Compound, Symmetry, System, Theory, Result
Ta3NbC4, Pm-3m, -, DFT-r2SCAN, mean atomic volume 11 A^3/atom
BaMnFeAs2(100) surface, I-4m2, 5.9 Å slab, DFT-r2SCAN, calculated Eg 0.0 eV